Formula  Case  Functional  Total intrinsic atomic orbital charge on the outer waters [e]
aqueous [Cd(C2H2N3)(H2O)5]⁺ ion  octahedral, singlet, ligand bound by 1 ring N; ligand, in any protonation state: 1,2,4-triazole  ωB97M-V/SMD//B3LYP-D4 with 12 explicit outer waters  0.29
[Cu(C2O4)(H2O)4]⁰(aq)  octahedral, doublet, ligand bound by 2 carboxyl O; ligand, in any protonation state: oxalate  ωB97M-V/SMD//B3LYP-D4 with 12 explicit outer waters  0.16
aqueous [PbF(H2O)3]⁺  seesaw, singlet  ωB97M-V/SMD//B3LYP-D4 with 12 explicit outer waters  0.20
aqueous [VOF(OH)(H2O)3]⁺  octahedral, singlet  ωB97M-V/SMD//B3LYP-D4 with 12 explicit outer waters  0.50
aqueous [B(C4H4O6)(OH)2]⁻  tetrahedral, singlet, ligand bound by 1 alcohol O and 1 carboxyl O, protonated at alcohol O and carboxyl O; ligand, in any protonation state: L-tartrate  ωB97M-V/SMD//B3LYP-D4 with 12 explicit outer waters  -0.20
aqueous [Si(C6H4O2)(OH)3]⁻ ion  trigonal bipyramidal, singlet, ligand bound by 2 phenolic O; ligand, in any protonation state: catecholate  ωB97M-V/SMD//B3LYP-D4 with 12 explicit outer waters  -0.29
[Sn(HO2)3(OH)3]²⁻ dianion in the aqueous phase  octahedral, singlet, ligand bound by 3 O, protonated at O ×3; ligand, in any protonation state: peroxide  ωB97M-V/SMD//B3LYP-D4 with 12 explicit outer waters  -0.59
aqueous [GeCl(H2O)2]⁺  trigonal pyramidal, singlet  ωB97M-V/SMD//B3LYP-D4 with 12 explicit outer waters  0.45
[Zn(C6H5O7)(OH)(H2O)]²⁻ dianion in the aqueous phase  trigonal bipyramidal, singlet, ligand bound by 1 alcohol OH and 2 carboxyl O, protonated at coordinated alcohol O; ligand, in any protonation state: citrate  ωB97M-V/SMD//B3LYP-D4 with 12 explicit outer waters  -0.64
aqueous [Fe(C6H5O7)(OH)(H2O)2]⁻ ion  octahedral, sextet, ligand bound by 1 alcohol O and 2 carboxyl O, protonated at carboxyl O; ligand, in any protonation state: citrate  ωB97M-V/SMD//B3LYP-D4 with 12 explicit outer waters  -0.17
aqueous [In(N2H5)(OH)(H2O)4]³⁺  octahedral, singlet, ligand bound by 1 amine N, protonated at amine N; ligand, in any protonation state: hydrazine  ωB97M-V/SMD//B3LYP-D4 with 12 explicit outer waters  0.71
[Si(C6H4NO2)(OH)3]⁰(aq)  trigonal bipyramidal, singlet, ligand bound by 1 carboxyl O and 1 ring N; ligand, in any protonation state: picolinate  ωB97M-V/SMD//B3LYP-D4 with 12 explicit outer waters  -0.06
aqueous [Zn(C2H7O7P2)(H2O)4]⁺ ion  octahedral, singlet, ligand bound by 2 phosphoryl O, protonated at alcohol O and phosphoryl O ×3; ligand, in any protonation state: 1-hydroxyethane-1,1-diphosphonate  ωB97M-V/SMD//B3LYP-D4 with 12 explicit outer waters  0.47
aqueous [Cu(C3H5O3)(H2O)4]⁺ ion  octahedral, doublet, ligand bound by 1 alcohol OH and 1 carboxyl O, protonated at coordinated alcohol O; ligand, in any protonation state: L-lactate  ωB97M-V/SMD//B3LYP-D4 with 12 explicit outer waters  0.34
aqueous [Ce(SO4)(H2O)7]⁺  dodecahedral, doublet, ligand bound by 1 sulfuryl O; ligand, in any protonation state: sulfate  ωB97M-V/SMD//B3LYP-D4 with 12 explicit outer waters  0.34
[Fe(C3H2O4)(H2O)4]⁰(aq)  octahedral, quintet, ligand bound by 2 carboxyl O; ligand, in any protonation state: malonate  ωB97M-V/SMD//B3LYP-D4 with 12 explicit outer waters  0.16